Calculated properties

clean Ru(0001), reaction [C2H3O2]* + Hf(NEtMe)4 → NEtMe* + [C2H3O2]Hf(NEtMe)3* (Hf(NEtMe)4 = tetrakis(ethylmethylamido)hafnium) at a full inhibitor layer of acetic acid (bound by AcOH → C2H3O2* + ½ H2; 7.6 per nm²), 1.57 nm² cell, gas at 10 Pa
functional: transition-state theory on r2SCAN+rVV10
remark: not checked against measurements; a surface atom is drawn up, over an unknown barrier; from a constrained structure, not a true saddle; the final products' energy is unknown; with estimated vibrations
log10 of the net rate per site in s⁻¹, ignoring competing reactions (150 °C): -73.9
log10 of the net rate per site in s⁻¹, ignoring competing reactions (250 °C): -61.1
log10 of the net rate per site in s⁻¹, ignoring competing reactions (350 °C): -52.4

amorphous Ta2O5 with 4.7 OH per nm², reaction [C4H9S]* + Ru(tmm)(CO)3 → [C4H9S]Ru(tmm)(CO)2* + CO (Ru(tmm)(CO)3 = tricarbonyl(trimethylenemethane)ruthenium) at a full inhibitor layer of butanethiol (bound by BuSH + OH* → C4H9S* + H2O; 3.1 per nm²), less one molecule per cell,, 1.27 nm² cell, gas at 10 Pa
functional: transition-state theory on r2SCAN+rVV10
remark: not checked against measurements; an unconfirmed saddle; one patch of a glass that a learned potential made; the slab has a lower form; with estimated vibrations
log10 of the net rate per site in s⁻¹, ignoring competing reactions (150 °C): -14.3
log10 of the net rate per site in s⁻¹, ignoring competing reactions (250 °C): -11.8
log10 of the net rate per site in s⁻¹, ignoring competing reactions (350 °C): -10.1

amorphous Al2O3 with 7.2 OH per nm², reaction PH3 → PH2* + H*, 1.11 nm² cell, gas at 10 Pa
functional: transition-state theory on ωB97M-V//r2SCAN+rVV10
remark: r2SCAN+rVV10 missed its lab check on sticking probabilities; includes a surface proton's move; one patch of a glass that a learned potential made; the product can fall back, so it assumes a further step that takes 1 s; the slab has a lower form; with estimated vibrations
log10 of the net rate per site in s⁻¹, ignoring competing reactions (150 °C): -27.2
log10 of the net rate per site in s⁻¹, ignoring competing reactions (250 °C): -24.1
log10 of the net rate per site in s⁻¹, ignoring competing reactions (350 °C): -21.9
log10 of the net rate per site in s⁻¹, ignoring competing reactions (450 °C): -20.3

monoclinic ZrO2(-111), hydroxylated (4.5 bridging OH per nm²), reaction OH* + AcOH → OAc* + H2O (AcOH = acetic acid), 1.33 nm² cell, gas at 10 Pa
functional: transition-state theory on r2SCAN+rVV10
remark: this method missed its lab check on sticking probabilities; an upper limit; includes a rearrangement of the surface; no saddle was found; the product isn't quite the equation's
log10 of the net rate per site in s⁻¹, ignoring competing reactions (150 °C): 4.5
log10 of the net rate per site in s⁻¹, ignoring competing reactions (250 °C): 4.5
log10 of the net rate per site in s⁻¹, ignoring competing reactions (350 °C): 4.4
log10 of the net rate per site in s⁻¹, ignoring competing reactions (450 °C): 4.4

amorphous Si3N4 with 4.3 NH2 and 4.3 NH per nm², reaction C2H5S2* → C2H4S + S* + H* at a full inhibitor layer of 1,2-ethanedithiol (bound by ethanedithiol + NH2* → C2H5S2* + NH3; 3.4 per nm²), 1.16 nm² cell
functional: transition-state theory on r2SCAN+rVV10
remark: this method missed its lab check on layers' densities and losses; its edge-sharing tetrahedra may be unusually reactive; one patch of a glass that a learned potential made; other bonds change too; the reference surface relaxed to a lower form; the slab has a lower form
log10 of the net rate per site in s⁻¹, ignoring competing reactions (150 °C): -12.7
log10 of the net rate per site in s⁻¹, ignoring competing reactions (250 °C): -7.9
log10 of the net rate per site in s⁻¹, ignoring competing reactions (350 °C): -4.7
log10 of the net rate per site in s⁻¹, ignoring competing reactions (450 °C): -2.3

clean TiN(100) surface, reaction Mo(cht)(CO)3 → Mo(cht)(CO)2* + CO* (Mo(cht)(CO)3 = tricarbonyl(cycloheptatriene)molybdenum) at a full inhibitor layer of butanethiol (bound by BuSH → C4H9S* + ½ H2; 5.6 per nm²), less one molecule per cell,, 1.78 nm² cell, gas at 10 Pa
functional: transition-state theory on r2SCAN+rVV10
remark: not checked against measurements; from a constrained structure, not a true saddle; the final products' energy is unknown; the reference layer relaxed to a lower form; with estimated vibrations
log10 of the net rate per site in s⁻¹, ignoring competing reactions (150 °C): -45.9
log10 of the net rate per site in s⁻¹, ignoring competing reactions (250 °C): -37.7
log10 of the net rate per site in s⁻¹, ignoring competing reactions (350 °C): -32.2

AlN(0001) with every outermost Al atom capped, 75% by NH2 and 25% by NH3, reaction N-H* + Hf(MeCp)2Me(OMe) → N-Hf(MeCp)2Me* + MeOH (with that N pulled off the surface, so that the unit has no bond to the surface; Hf(MeCp)2Me(OMe) = methoxo(methyl)bis(methylcyclopentadienyl)hafnium), 1.00 nm² cell, gas at 10 Pa
functional: transition-state theory on HSE06-D3(BJ)//r2SCAN+rVV10
remark: r2SCAN+rVV10 missed its lab check on sticking probabilities; a higher saddle may lie on the way; a product has no bond to the surface, and might desorb; the polar slab has an unscreened field; with estimated vibrations
log10 of the net rate per site in s⁻¹, ignoring competing reactions (150 °C): -21.5
log10 of the net rate per site in s⁻¹, ignoring competing reactions (250 °C): -17.8
log10 of the net rate per site in s⁻¹, ignoring competing reactions (350 °C): -15.2
log10 of the net rate per site in s⁻¹, ignoring competing reactions (450 °C): -13.3

non-crystalline SiO2 with 4.1 surface OH groups per square nanometer, reaction [C4H12NSi]* + Ru(dmbd)(CO)3 → [C4H12NSi]Ru(dmbd)(CO)2* + CO (Ru(dmbd)(CO)3 = tricarbonyl(2,3-dimethylbutadiene)ruthenium) at a full inhibitor layer of bis(dimethylamino)dimethylsilane (bound by SiMe2(NMe2)2 + H* → SiC4H12N* + C2H7N; 2.1 per nm²), 1.45 nm² cell, gas at 10 Pa
functional: transition-state theory on ωB97M-V//r2SCAN+rVV10
remark: not checked against measurements; an unconfirmed saddle; one patch of a glass that a learned potential made; the slab has a lower form; with estimated vibrations
log10 of the net rate per site in s⁻¹, ignoring competing reactions (150 °C): -17.5
log10 of the net rate per site in s⁻¹, ignoring competing reactions (250 °C): -14.9
log10 of the net rate per site in s⁻¹, ignoring competing reactions (350 °C): -13.0

clean Cu(111), reaction [C5H7O2]* + Hf(MeCp)2Me(OMe) → Me* + [C5H7O2]Hf(MeCp)2(OMe)* (Hf(MeCp)2Me(OMe) = methoxo(methyl)bis(methylcyclopentadienyl)hafnium) at a full inhibitor layer of acetylacetone (enol) (bound by Hacac → C5H7O2* + ½ H2; 2.7 per nm²), 1.48 nm² cell, gas at 10 Pa
functional: transition-state theory on optB88-vdW//r2SCAN+rVV10
remark: not checked against measurements; a product has no bond to the surface, and might desorb; from a constrained structure, not a true saddle; the true top may be higher; with estimated vibrations
log10 of the net rate per site in s⁻¹, ignoring competing reactions (150 °C): -5.0
log10 of the net rate per site in s⁻¹, ignoring competing reactions (250 °C): -4.7
log10 of the net rate per site in s⁻¹, ignoring competing reactions (350 °C): -4.5

clean Mo(110), reaction [C4H9S]* + MoCp2H2 → H* + [C4H9S]MoH(C5H5)2* (MoCp2H2 = bis(cyclopentadienyl)dihydridomolybdenum) at a full inhibitor layer of butanethiol (bound by BuSH → C4H9S* + ½ H2; 5.9 per nm²), less one molecule per cell,, 1.54 nm² cell, gas at 10 Pa
functional: transition-state theory on optB88-vdW//r2SCAN+rVV10
remark: not checked against measurements; from a constrained structure, not a true saddle; the product can fall back, so it assumes a further step that takes 1 s; the top may be a constrained point on the way into the layer; with estimated vibrations
log10 of the net rate per site in s⁻¹, ignoring competing reactions (150 °C): -9.9
log10 of the net rate per site in s⁻¹, ignoring competing reactions (250 °C): -10.8
log10 of the net rate per site in s⁻¹, ignoring competing reactions (350 °C): -11.3

clean W(110), reaction Mo(C6H6)2 → Mo(C6H6)* + C6H6* at a full inhibitor layer of acetic acid (bound by AcOH → C2H3O2* + ½ H2; 7.4 per nm²), 1.48 nm² cell, gas at 10 Pa
functional: transition-state theory on rev-vdW-DF2//r2SCAN+rVV10
remark: not checked against measurements; a structure isn't fully relaxed; a surface atom is drawn up, over an unknown barrier; from a constrained structure, not a true saddle; includes a rearrangement of the surface; its electronic state is in doubt; the final products' energy is unknown; the inhibitors move aside, over an unknown barrier; with estimated vibrations
log10 of the net rate per site in s⁻¹, ignoring competing reactions (150 °C): -109.6
log10 of the net rate per site in s⁻¹, ignoring competing reactions (250 °C): -89.0
log10 of the net rate per site in s⁻¹, ignoring competing reactions (350 °C): -74.9

amorphous Si2N2O functionalized with NH2 at 1.7/nm², OH at 3.4/nm² and NH at 3.4/nm², reaction N-H* + AsH3 → N-AsH2* + H2, 1.18 nm² cell, gas at 10 Pa
functional: transition-state theory on ωB97M-V//r2SCAN+rVV10
remark: r2SCAN+rVV10 missed its lab check on sticking probabilities; its edge-sharing tetrahedra may be unusually reactive; one patch of a glass that a learned potential made; the slab has a lower form; with estimated vibrations
log10 of the net rate per site in s⁻¹, ignoring competing reactions (150 °C): -24.6
log10 of the net rate per site in s⁻¹, ignoring competing reactions (250 °C): -19.7
log10 of the net rate per site in s⁻¹, ignoring competing reactions (350 °C): -16.4
log10 of the net rate per site in s⁻¹, ignoring competing reactions (450 °C): -13.9

amorphous HfO2 with 6.7 OH per nm², reaction [C4H12NSi]* + Ru(tmm)(CO)3 → [C4H12NSi]Ru(tmm)(CO)2* + CO (Ru(tmm)(CO)3 = tricarbonyl(trimethylenemethane)ruthenium) at a full inhibitor layer of bis(dimethylamino)dimethylsilane (bound by SiMe2(NMe2)2 + H* → SiC4H12N* + C2H7N; 1.7 per nm²), 1.19 nm² cell, gas at 10 Pa
functional: transition-state theory on HSE06-D3(BJ)//r2SCAN+rVV10
remark: not checked against measurements; an unconfirmed saddle; one patch of a glass that a learned potential made; with estimated vibrations
log10 of the net rate per site in s⁻¹, ignoring competing reactions (150 °C): -19.0
log10 of the net rate per site in s⁻¹, ignoring competing reactions (250 °C): -15.5
log10 of the net rate per site in s⁻¹, ignoring competing reactions (350 °C): -13.0

clean Co(0001), reaction [C2H3O2]* + HfCl4 → Cl* + [C2H3O2]HfCl3* at a full inhibitor layer of acetic acid (bound by AcOH → C2H3O2* + ½ H2; 6.8 per nm²), 1.47 nm² cell, gas at 10 Pa
functional: transition-state theory on rev-vdW-DF2//r2SCAN+rVV10
remark: not checked against measurements; from a constrained structure, not a true saddle; the product can fall back, so it assumes a further step that takes 1 s; the top may be a constrained point on the way into the layer; with estimated vibrations
log10 of the net rate per site in s⁻¹, ignoring competing reactions (150 °C): -0.6
log10 of the net rate per site in s⁻¹, ignoring competing reactions (250 °C): -2.8
log10 of the net rate per site in s⁻¹, ignoring competing reactions (350 °C): -4.4

bare Rh(111), reaction BuSH → SBu* + H* (by S-H scission; BuSH = butanethiol), 0.99 nm² cell, gas at 10 Pa
functional: transition-state theory on rev-vdW-DF2//r2SCAN+rVV10
remark: this method missed its lab check on sticking probabilities; its electronic state is in doubt; r2SCAN+rVV10's magnetism here may be an artefact
log10 of the net rate per site in s⁻¹, ignoring competing reactions (150 °C): 4.4
log10 of the net rate per site in s⁻¹, ignoring competing reactions (250 °C): 4.4
log10 of the net rate per site in s⁻¹, ignoring competing reactions (350 °C): 4.3
log10 of the net rate per site in s⁻¹, ignoring competing reactions (450 °C): 4.3

OH-terminated a-MoO3 (4.1 OH/nm²) as a model for molybdenum native oxide, reaction O-H* + MoOF4 → O-MoF4(OH)*, 1.46 nm² cell, gas at 10 Pa
functional: transition-state theory on HSE06-D3(BJ)//r2SCAN+rVV10
remark: r2SCAN+rVV10 missed its lab check on sticking probabilities; an upper limit; from a constrained structure, not a true saddle; one patch of a glass that a learned potential made; the product can fall back, so it assumes a further step that takes 1 s; with estimated vibrations
log10 of the net rate per site in s⁻¹, ignoring competing reactions (150 °C): -12.9
log10 of the net rate per site in s⁻¹, ignoring competing reactions (250 °C): -13.0
log10 of the net rate per site in s⁻¹, ignoring competing reactions (350 °C): -13.0
log10 of the net rate per site in s⁻¹, ignoring competing reactions (450 °C): -13.0

non-crystalline TiO2 with 4.1 surface OH groups per square nanometer, reaction Ru(EtCp)(NC4H4) → RuC11H13N(H)* (in which the surface's O-H bond parts, with what it took from the surface in brackets; Ru(EtCp)(NC4H4) = (ethylcyclopentadienyl)(pyrrolyl)ruthenium), 1.46 nm² cell, gas at 10 Pa
functional: transition-state theory on r2SCAN+rVV10
remark: this method missed its lab check on sticking probabilities; no saddle was found; one patch of a glass that a learned potential made; the product can fall back, so it assumes a further step that takes 1 s
log10 of the net rate per site in s⁻¹, ignoring competing reactions (150 °C): -0.2
log10 of the net rate per site in s⁻¹, ignoring competing reactions (250 °C): -0.1
log10 of the net rate per site in s⁻¹, ignoring competing reactions (350 °C): -1.6
log10 of the net rate per site in s⁻¹, ignoring competing reactions (450 °C): -3.4